Simulation summary

Free holes in cubic ordered Cd₀.₂₅Zn₀.₇₅Te (P-43m, #215) was studied in r2SCAN + spin-orbit coupling, where its Seebeck coefficient at 300 K (doping 1e+18 per cm³) equals 465 μV/K, its Seebeck coefficient at 300 K (doping 1e+19 per cm³) equals 271 μV/K, its Seebeck coefficient at 300 K (doping 1e+20 per cm³) equals 105 μV/K and its Seebeck coefficient at 300 K (doping 1e+21 per cm³) equals 30 μV/K.
Within HSE06 + spin-orbit coupling, electron carriers in orthorhombic BaSrTa₂O₇ (Immm, #71) is found to have a Seebeck coefficient at 300 K (doping 1e+18 per cm³) of -479 μV/K, a Seebeck coefficient at 300 K (doping 1e+19 per cm³) of -281 μV/K, a Seebeck coefficient at 300 K (doping 1e+20 per cm³) of -100 μV/K and a Seebeck coefficient at 300 K (doping 1e+21 per cm³) of -20 μV/K.
Within r2SCAN + spin-orbit coupling, electron carriers in tetragonal AlSnSe₂ (I4/mcm, #140) (remark: The undoped crystal's own electrons and holes change the coefficient by 10 μV/K or more up to 10²¹ per cm³ at 300 K, up to 10²¹ at 600 K and up to 10²¹ at 900 K, and the second set's often at heavier doping and lower temperature too. Those values hang on the overlap, and on giving electrons and holes the same relaxation time. r2SCAN can close a real gap. HSE06 gives these bands no gap) is found to have a Seebeck coefficient at 300 K (doping 1e+18 per cm³) of -5 μV/K, a Seebeck coefficient at 300 K (doping 1e+19 per cm³) of -5 μV/K, a Seebeck coefficient at 300 K (doping 1e+20 per cm³) of -5 μV/K and a Seebeck coefficient at 300 K (doping 1e+21 per cm³) of -2 μV/K.
Electron carriers in tetragonal PtS (P4₂/m, #84) was studied in r2SCAN + spin-orbit coupling (remark: The undoped crystal's own electrons and holes change the coefficient by 10 μV/K or more up to 10¹⁹ per cm³ at 600 K and up to 10²⁰ at 900 K, and the second set's often at heavier doping and lower temperature too. Those values hang on the gap, and on giving electrons and holes the same relaxation time. r2SCAN usually makes a gap too narrow. HSE06 gives these bands a gap of 1.19 eV), where its Seebeck coefficient at 300 K (doping 1e+18 per cm³) equals -471 μV/K, its Seebeck coefficient at 300 K (doping 1e+19 per cm³) equals -275 μV/K, its Seebeck coefficient at 300 K (doping 1e+20 per cm³) equals -99 μV/K and its Seebeck coefficient at 300 K (doping 1e+21 per cm³) equals -43 μV/K.
Electron carriers in orthorhombic Sr₂PO₃N (Pnma, #62) was studied in HSE06 + spin-orbit coupling, where its Seebeck coefficient at 300 K (doping 1e+18 per cm³) equals -398 μV/K, its Seebeck coefficient at 300 K (doping 1e+19 per cm³) equals -208 μV/K and its Seebeck coefficient at 300 K (doping 1e+20 per cm³) equals -65 μV/K.
Electron carriers in rhombohedral TlIO₃ (R3m, #160) was studied in HSE06 + spin-orbit coupling, where its Seebeck coefficient at 300 K (doping 1e+18 per cm³) equals -413 μV/K, its Seebeck coefficient at 300 K (doping 1e+19 per cm³) equals -219 μV/K and its Seebeck coefficient at 300 K (doping 1e+20 per cm³) equals -69 μV/K.
Holes in Y2(CN2)3 (C2/m) was studied in r2SCAN + spin-orbit coupling, where its Seebeck coefficient at 300 K (doping 1e+18 per cm³) equals 631 μV/K, its Seebeck coefficient at 300 K (doping 1e+19 per cm³) equals 433 μV/K, its Seebeck coefficient at 300 K (doping 1e+20 per cm³) equals 238 μV/K and its Seebeck coefficient at 300 K (doping 1e+21 per cm³) equals 74 μV/K.
Holes in Ba2CaB6O12 (R-3) was studied in HSE06 + spin-orbit coupling, where its Seebeck coefficient at 300 K (doping 1e+18 per cm³) equals 726 μV/K, its Seebeck coefficient at 300 K (doping 1e+19 per cm³) equals 528 μV/K, its Seebeck coefficient at 300 K (doping 1e+20 per cm³) equals 329 μV/K and its Seebeck coefficient at 300 K (doping 1e+21 per cm³) equals 127 μV/K.
Within HSE06 + spin-orbit coupling, electron carriers in monoclinic Li(NH₃)B₃H₈ (Cc, #9) is found to have a Seebeck coefficient at 300 K (doping 1e+18 per cm³) of -571 μV/K, a Seebeck coefficient at 300 K (doping 1e+19 per cm³) of -375 μV/K, a Seebeck coefficient at 300 K (doping 1e+20 per cm³) of -193 μV/K and a Seebeck coefficient at 300 K (doping 1e+21 per cm³) of -73 μV/K.
Free holes in PbFCl-type BaHCl was studied in r2SCAN + spin-orbit coupling, where its Seebeck coefficient at 300 K (doping 1e+18 per cm³) equals 664 μV/K, its Seebeck coefficient at 300 K (doping 1e+19 per cm³) equals 466 μV/K, its Seebeck coefficient at 300 K (doping 1e+20 per cm³) equals 271 μV/K and its Seebeck coefficient at 300 K (doping 1e+21 per cm³) equals 101 μV/K.
Holes in anti-Ruddlesden–Popper Ca4As2O (I4/mmm) was studied in HSE06 + spin-orbit coupling, where its Seebeck coefficient at 300 K (doping 1e+18 per cm³) equals 478 μV/K, its Seebeck coefficient at 300 K (doping 1e+19 per cm³) equals 284 μV/K, its Seebeck coefficient at 300 K (doping 1e+20 per cm³) equals 117 μV/K and its Seebeck coefficient at 300 K (doping 1e+21 per cm³) equals 42 μV/K.
Within HSE06 + spin-orbit coupling, electrons in InSiS3 (C2/m) is found to have a Seebeck coefficient at 300 K (doping 1e+18 per cm³) of -506 μV/K, a Seebeck coefficient at 300 K (doping 1e+19 per cm³) of -310 μV/K, a Seebeck coefficient at 300 K (doping 1e+20 per cm³) of -132 μV/K and a Seebeck coefficient at 300 K (doping 1e+21 per cm³) of -61 μV/K.
Electrons in Ga3O3(PO4) (R3m) was studied in r2SCAN + spin-orbit coupling, where its Seebeck coefficient at 300 K (doping 1e+18 per cm³) equals -361 μV/K, its Seebeck coefficient at 300 K (doping 1e+19 per cm³) equals -175 μV/K and its Seebeck coefficient at 300 K (doping 1e+20 per cm³) equals -50 μV/K.
Free holes in tetragonal Bi₂WO₆ (P4₂/mnm, #136) was studied in HSE06 + spin-orbit coupling, where its Seebeck coefficient at 300 K (doping 1e+18 per cm³) equals 454 μV/K, its Seebeck coefficient at 300 K (doping 1e+19 per cm³) equals 261 μV/K, its Seebeck coefficient at 300 K (doping 1e+20 per cm³) equals 103 μV/K and its Seebeck coefficient at 300 K (doping 1e+21 per cm³) equals 60 μV/K.
Within HSE06 + spin-orbit coupling, electron carriers in tetragonal SrCaMo₂O₈ (I-4m2, #119) is found to have a Seebeck coefficient at 300 K (doping 1e+18 per cm³) of -515 μV/K, a Seebeck coefficient at 300 K (doping 1e+19 per cm³) of -319 μV/K, a Seebeck coefficient at 300 K (doping 1e+20 per cm³) of -140 μV/K and a Seebeck coefficient at 300 K (doping 1e+21 per cm³) of -38 μV/K.
Free holes in orthorhombic Ba₂LaInO₅ (Cmc2₁, #36) was studied in HSE06 + spin-orbit coupling, where its Seebeck coefficient at 300 K (doping 1e+18 per cm³) equals 686 μV/K, its Seebeck coefficient at 300 K (doping 1e+19 per cm³) equals 488 μV/K, its Seebeck coefficient at 300 K (doping 1e+20 per cm³) equals 290 μV/K and its Seebeck coefficient at 300 K (doping 1e+21 per cm³) equals 103 μV/K.
Electrons in ScAgSn (P-62m) was studied in HSE06 + spin-orbit coupling, where its Seebeck coefficient at 300 K (doping 1e+18 per cm³) equals -17 μV/K, its Seebeck coefficient at 300 K (doping 1e+19 per cm³) equals -16 μV/K, its Seebeck coefficient at 300 K (doping 1e+20 per cm³) equals -16 μV/K and its Seebeck coefficient at 300 K (doping 1e+21 per cm³) equals -3 μV/K.
Within r2SCAN + spin-orbit coupling, electron carriers in rhombohedral Ba₂ZrTiS₆ (R-3m, #166) (remark: The undoped crystal's own electrons and holes change the coefficient by 10 μV/K or more up to 10¹⁸ per cm³ at 300 K, up to 10¹⁹ at 600 K and up to 10²⁰ at 900 K, and the second set's often at heavier doping and lower temperature too. Those values hang on the gap, and on giving electrons and holes the same relaxation time. r2SCAN usually makes a gap too narrow. HSE06 gives these bands a gap of 0.64 eV) is found to have a Seebeck coefficient at 300 K (doping 1e+18 per cm³) of -289 μV/K, a Seebeck coefficient at 300 K (doping 1e+19 per cm³) of -149 μV/K, a Seebeck coefficient at 300 K (doping 1e+20 per cm³) of -53 μV/K and a Seebeck coefficient at 300 K (doping 1e+21 per cm³) of -38 μV/K.
Electron carriers in monoclinic ZrMo₂O₈ (C2/m, #12) was studied in HSE06 + spin-orbit coupling, where its Seebeck coefficient at 300 K (doping 1e+18 per cm³) equals -524 μV/K, its Seebeck coefficient at 300 K (doping 1e+19 per cm³) equals -328 μV/K, its Seebeck coefficient at 300 K (doping 1e+20 per cm³) equals -154 μV/K and its Seebeck coefficient at 300 K (doping 1e+21 per cm³) equals -62 μV/K.
Within HSE06 + spin-orbit coupling, holes in HfW2O8 (P213) (remark: The holes are so heavy that they may hop rather than move in bands, which the calculation assumes) is found to have a Seebeck coefficient at 300 K (doping 1e+18 per cm³) of 757 μV/K, a Seebeck coefficient at 300 K (doping 1e+19 per cm³) of 558 μV/K, a Seebeck coefficient at 300 K (doping 1e+20 per cm³) of 360 μV/K and a Seebeck coefficient at 300 K (doping 1e+21 per cm³) of 166 μV/K.
Within HSE06 + spin-orbit coupling, free holes in stannite-type Cu₂HgSnTe₄ is found to have a Seebeck coefficient at 300 K (doping 1e+18 per cm³) of 327 μV/K, a Seebeck coefficient at 300 K (doping 1e+19 per cm³) of 185 μV/K, a Seebeck coefficient at 300 K (doping 1e+20 per cm³) of 88 μV/K and a Seebeck coefficient at 300 K (doping 1e+21 per cm³) of 28 μV/K.
Electron carriers in tetragonal Ba₄BiPO (I4mm, #107) was studied in r2SCAN + spin-orbit coupling (remark: The undoped crystal's own electrons and holes change the coefficient by 10 μV/K or more up to 10¹⁸ per cm³ at 600 K and up to 10¹⁹ at 900 K, and the second set's often at heavier doping and lower temperature too. Those values hang on the gap, and on giving electrons and holes the same relaxation time. r2SCAN usually makes a gap too narrow. HSE06 gives these bands a gap of 0.69 eV), where its Seebeck coefficient at 300 K (doping 1e+18 per cm³) equals -345 μV/K, its Seebeck coefficient at 300 K (doping 1e+19 per cm³) equals -163 μV/K and its Seebeck coefficient at 300 K (doping 1e+20 per cm³) equals -52 μV/K.
Within r2SCAN + spin-orbit coupling, electron carriers in monoclinic Cu₂SiS₃ (remark: The undoped crystal's own electrons and holes change the coefficient by 10 μV/K or more up to 10¹⁸ per cm³ at 900 K, and the second set's often at heavier doping and lower temperature too. Those values hang on the gap, and on giving electrons and holes the same relaxation time. r2SCAN usually makes a gap too narrow. HSE06 gives these bands a gap of 1.75 eV) is found to have a Seebeck coefficient at 300 K (doping 1e+18 per cm³) of -559 μV/K, a Seebeck coefficient at 300 K (doping 1e+19 per cm³) of -363 μV/K, a Seebeck coefficient at 300 K (doping 1e+20 per cm³) of -182 μV/K and a Seebeck coefficient at 300 K (doping 1e+21 per cm³) of -55 μV/K.
Within HSE06 + spin-orbit coupling, free holes in rhombohedral KYTe₂ (R-3m, #166) is found to have a Seebeck coefficient at 300 K (doping 1e+18 per cm³) of 392 μV/K, a Seebeck coefficient at 300 K (doping 1e+19 per cm³) of 205 μV/K, a Seebeck coefficient at 300 K (doping 1e+20 per cm³) of 74 μV/K and a Seebeck coefficient at 300 K (doping 1e+21 per cm³) of 23 μV/K.